Q: What does PBEsol ΔSCF on r2SCAN+rVV10 geometries give for a surface Zr atom (bonded to 6 O and H, and to C of the adsorbate; 1.5 Å below the adsorbate-free surface's top heavy atom) beside intact adsorbed Hf(NEtMe)4 on clean monoclinic ZrO2(-111) slab (at a coverage of 0.75/nm²) (remark: its lab check passed, but had no case like this; less sure, as electrons probably drifted into a level that the hole pulls down; less sure for a transition metal in a compound)?
A: The Zr 3d5/2 BE shift from the substrate signal is -0.12 eV.